Simulation summary

crystal  symmetry  case  method  remark  result
an O vacancy in amorphous Ga-Zn oxide (Ga:Zn = 1:5)  -  150-atom sample no. 2  HSE06 (relaxed in HSE06)  a learned potential made the glass; not checked against measurements  long-range migration enthalpy Em from the ground-state site, q = +2 1.71 eV
fluorinated alpha-Al₂O₃(0001), 15.3 F/nm²  -  reaction Al* + 3 F* + 2 SiI4(g) → Al vacancy + AlFI2(g) + 2 SiFI3(g) at a top Al atom (originally bonded to 3 O and 3 F), 1.37 nm^2 surface supercell  ωB97M-V//r2SCAN+rVV10  r2SCAN+rVV10 missed its lab check on which materials etch  energy change of the overall reaction per etched atom 4.17 eV
pristine am-InGaZnO₄ surface  -  C atom (bonded to F and 2 C, and to Ga of the surface) of intact adsorbed hexafluorobutadiene, adsorbed at a surface density of 0.86 × 10¹⁴ per cm²  r2SCAN ΔSCF on r2SCAN+rVV10 geometries  not checked against measurements; one small patch, and a learned potential made the glass; a bond of the surface opens  core-level C 1s binding-energy shift (relative to C bonded to 2 C and F in gaseous C4F6) -2.08 eV; initial-state part of the C 1s shift (relative to C bonded to 2 C and F in gaseous C4F6) -0.18 eV; final-state (screening) part of the C 1s shift (relative to C bonded to 2 C and F in gaseous C4F6) -1.90 eV
amorphous HfO₂ film surface with an areal OH density of 6.7/nm²  -  tetrakis(tert-butoxo)hafnium adsorbed on a full inhibitor layer of acetic acid (bound by AcOH + OH* → C2H3O2* + H2O; 6.7 per nm²), less one molecule per cell,, simulation cell cross-section 1.19 nm²  optB88-vdW//r2SCAN+rVV10  not checked against measurements; crowded by its periodic images; includes a rearrangement of the surface; one patch of a glass that a learned potential made  adsorption energy for molecular (undissociated) adsorption, negative if favourable -1.45 eV
amorphous In-Ga-Zn oxide (In:Ga:Zn = 3:1:2)  -  Ga atom (neighbours O at 1.83, 1.84, 1.84 and 1.91 Å; nearest metal Zn at 3.03 Å; 2.52 Å from the defect) at interstitial H (charge +1; as a hydroxyl; nearest metals Zn at 2.2 Å, Ga at 2.5 Å, Ga at 2.8 Å, Zn at 2.8 Å and In at 3.0 Å)  r2SCAN ΔSCF  not checked against measurements; a learned potential made the glass; without the cell's charged background, about 0.2 eV higher per unit of positive charge  gallium 2p core-level binding energy minus its mean value in the film without defects 0.24 eV
oxygen vacancy near the a-HfO₂/a-InGaZn₄O₇ interface  -  0.2 Å into the amorphous HfO2 from interface 1, total charge +2, reaction: H in the O vacancy + H on a nearby anion → the vacancy + H2  r2SCAN meta-GGA  one path at one site in one model; only H's modes are counted; not checked against measurements  ZPE correction to Ea,fwd with ordinary hydrogen (protium) -0.120 eV; zero-point correction to the forward migration or reaction barrier for ²H -0.085 eV; ΔE_ZPE,rev (H) -0.038 eV; ΔZPE‡_rev (D) -0.027 eV; ΔE_ZPE (reaction, H) -0.081 eV; difference in zero-point energy between products and reactants, with deuterium -0.057 eV
carbon-depositing step CHC* → CH* + C* on the (211) face of iridium  -  -  optB88-vdW//rev-vdW-DF2  not checked against measurements  ΔE of reaction with adsorbates at infinite separation 0.19 eV
gadolinium and germanium co-doped monoclinic ZrO₂ (P21/c) on 12.5% and 6.25% of cation sites respectively, with 3.12% of O sites vacant for charge compensation  -  stress-free, Zr₂₆Gd₄Ge₂O₆₂ SQS supercell, one configuration  DFT-LDA  not checked against measurements; the polar phase is strongly distorted  E − E_Pca2_1 7.2 meV per formula unit
entrance-channel complex of the gas-phase MoO₂Br₂ + HOSiH₂OSiH₂OH → MoO₂(OSiH₂OSiH₂OH)Br + HBr reaction  -  singlet; path: proton relay through the neighboring OH; second reactant: a molecular model of a pair of neighbouring silanols; surface modeled: silica  ωB97X-D3(BJ)  -  Mo–Br distance (bond broken in the reaction) 2.52 Å; molybdenum-bromine bond order from Mayer analysis for the bond that the reaction breaks 0.86; H–O distance (bond broken in the reaction) 0.97 Å; hydrogen-oxygen bond order from Mayer analysis for the bond that the reaction breaks 0.90; distance between the Mo and O atoms that become bonded in the reaction 2.40 Å; Mayer bond order of the Mo–O bond formed in the reaction 0.22
bond scission in Ta(HCl)(NH)* to give Ta(NH)* and HCl* on the N-terminated ε-TaN(101̄1) slab  -  -  optB88-vdW//rev-vdW-DF2  the same calculation in rev-vdW-DF2 missed its lab check; a lower path, on which other bonds change too, may exist; a reactant or product has no intact minimum; further bonds break past the saddle  activation energy from the adsorbed reactant 0.56 eV
amorphous-phase Ta₂O₅  -  one H2 molecule, transition state with closest guest–host pair H···O at 1.86 Å, in one cell's bottleneck, bounded by a ring of 8 Ta plus 8 O and centred 1.5 Å from the nearest atom of the glass without the guest  r2SCAN+rVV10  a learned potential made the glass; bonds of the glass change; a lower path may be missing; the top is approximate, as no saddle converged  highest harmonic frequency of the guest (host atoms fixed) 3960 cm⁻¹; 2nd highest harmonic vibrational wavenumber of the guest in the rigid glass 1310 cm⁻¹; 3rd highest harmonic eigenfrequency of the guest with the glass immobilised 970 cm⁻¹; 4th highest harmonic frequency from the guest-only partial Hessian 580 cm⁻¹; 5th highest harmonic frequency from the guest-only partial Hessian 490 cm⁻¹
substrate-free 1L 2H-MoTe₂ with one Sn adatom  -  -  rev-vdW-DF2  its spin or shape changed in this method; such values missed their lab check  (0/-) level relative to the valence band maximum 1.33 eV; (0/-) level's depth below the conduction band minimum -0.22 eV; charge-state transition energy E(0/-1) on the absolute vacuum scale -3.75 eV
clean (110) surface of tungsten  -  reaction Hf(NMe2)4 → Hf(NMe2)3* + NMe2* (Hf(NMe2)4 = tetrakis(dimethylamido)hafnium) at a full inhibitor layer of ethanol (bound by EtOH → C2H5O* + ½ H2; 6.7 per nm²), simulation cell cross-section 1.48 nm²  r2SCAN+rVV10  not checked against measurements; a product has no bond to the surface, and might desorb; the inhibitors move aside, over an unknown barrier  reaction energy before product desorption, relative to the separated reactants 2.04 eV
Ta_6 on clean TaC(100)  -  most stable 3D or vertical isomer  r2SCAN+rVV10  -  minimum Ta-Ta interatomic distance in the cluster 2.50 Å; d_min(C_surf) 2.00 Å; Q_Bader of the cluster 1.77 e; sum of the Hirshfeld spin moments of the cluster atoms 1.3 μ_B; metal–support adhesion energy of the whole cluster, with the free cluster held in its adsorbed shape (positive if bound) 22.62 eV
Al(hfac)(CH3)2 adsorbed on Cu(111)  -  hfac: hexafluoroacetylacetonate  rev-vdW-DF2  -  ΔE_ZPE upon adsorption -0.01 eV; Bader charge on the adsorbate (net) -0.10 e; work function change upon adsorption at one adsorbate per 1.41 nm² -0.12 eV; largest harmonic frequency of the adsorbed species 3154 cm⁻¹
oxygen vacancy near the a-ZrO₂/a-Al₂O₃ interface  -  0.1 Å into the amorphous Al2O3 from interface 1, total charge 0, reaction: the O vacancy + H2 → 2 H on its cations  r2SCAN meta-GGA  one path at one site in one model; more than one step, with one saddle converged; only H's modes are counted; not checked against measurements  ZPE correction to Ea,fwd with ordinary hydrogen (protium) 0.002 eV; zero-point correction to the forward migration or reaction barrier for ²H 0.002 eV; ΔE_ZPE,rev (H) -0.034 eV; ΔZPE‡_rev (D) -0.024 eV; ΔE_ZPE (reaction, H) 0.037 eV; difference in zero-point energy between products and reactants, with deuterium 0.026 eV
vacant O site near the interface of (001)-oriented monoclinic HfO₂ on amorphous SiO₂  -  2.2 Å into the amorphous SiO2 from interface 1, total charge 0, reaction: Si-Si + H2 → Si-H + H-Si  HISS  one path at one site in one model; an end point may not be fully relaxed; may include a change elsewhere in the stack; the path dips below its end; not checked against measurements  EFS − E(site⁰) − E(H₂, gas) -0.64 eV
gaseous NiCl2(thf)  -  name: dichloro(tetrahydrofuran)nickel  ωB97M-V//ωB97X-D3(BJ)  -  Cl(3p) character of the hole left by vertical ionisation 73 %; Ni(3d) character of the hole left by vertical ionisation 26 %; root-mean-square (RMS) radius of the orbital from which the electron is removed in vertical ionization 2.1 Å
Al2Ti  Cmmm  Ti vacancy, with the a axis shorter than b  PBEsol + transition-state theory with r2SCAN vibrations  the same calculation in r2SCAN missed its lab check on diffusion in compounds  log10(D_defect,a / cm² s⁻¹) at 300 °C -22.0
4H-SiC  P6₃mc, No. 186  Hᵢ-Mg_Si associate, 4H polytype, charge 0, spin 1/2, on the quasi-cubic site of Si, about C1 symmetry, nucleus: H with 1 C at 1.08 Å and 1 Mg at 1.75 Å, part of the defect, 3.04 Å from the atom with the most spin  PBEsol on HSE06 geometries  -  A_iso(¹H) -0.59 MHz; electron–nuclear dipolar coupling A_dip of ¹H (A∥ = A_iso + 2A_dip) 1.39 MHz; atomic spin population (Voronoi partitioning) 0.006 electrons
zinc-blende AlAs  F-43m  N on As's site, neutral, 1e20 defects/cm³, 300 K, relaxation-time approximation  r2SCAN + T-matrix and Boltzmann transport  this method missed its lab check  50% accumulation frequency of the lattice thermal conductivity 1.8 THz; mean free path below which phonons carry 50% of the heat 410 nm
gaseous Rh(acac)  -  acac: acetylacetonate  PBE0-D3(BJ)//ωB97X-D3(BJ)  the singlet is spin-contaminated, so the true gap may be twice this; a ground state's spin is unsure  S–T gap (E_singlet − E_triplet) 1.7 kJ mol⁻¹
polar orthorhombic HfO₂ with Si substituting for 6.25% of the cations  -  (001) layer under equibiaxial strain of -1%, one Hf₃₀Si₂O₆₄ special quasi-random cell, domain-wall-free switching through Pbcm with oxygen displaced across the cation layers  HSE06 on r2SCAN+rVV10 geometries  -  calculated Eg (at the transition state) 5.8 eV
Si2N2O  Cmc21  B on Si's site next to a vacancy of O, charge 0, spin 1/2, about C1 symmetry, nucleus: O with 2 Si at 1.62 Å, 4.21 Å from the atom with the most spin  r2SCAN on HSE06 geometries  -  quadrupolar coupling constant χ of oxygen-17 -5.11 MHz; atomic spin population (Voronoi partitioning) 0.005 electrons